According to DFT (LDA), SnSi3Ge4 in P-43m (-2.25% biaxial strain in the (111) plane) has a computed band gap of 0.17 eV.
According to DFT-PBEsol, CdZnSSe in P3m1 has a volume of 23.5 Å³ per atom.
At the DFT-PBE level, NaLiAl<sub>2</sub>Se<sub>4</sub> in C222<sub>1</sub> (remark: doubtful: it includes the strain energy of another functional's geometry) shows a formation energy of -1.02 eV per atom.
According to DFT-r2SCAN, Ag<sub>3</sub>CuSn<sub>2</sub> in Immm has a density of states within about 0.2 eV of the Fermi level of 0.315 states/eV per atom.